Formula & System & Functional & Remark & Energy change of the surface reaction, each species adsorbed on its own [eV] \\
\hline
reaction SiN(C(CH3)(NCH3))(CH3)* → Me-amd* + Si* on Co/Si-terminated CoSi2(110) & Me-amd: N,N'-dimethylacetamidinate & r2SCAN+rVV10//rev-vdW-DF2 & not checked against measurements & 0.21 \\